First-principles data

Q: What does PBEsol give for Mg8Pt4Pd2ZnIn (P2/m)?
A: The mean distance from In to its 14 nearest neighbours is 2.977 Å and the mean distance from Zn to its 14 nearest neighbours is 2.936 Å.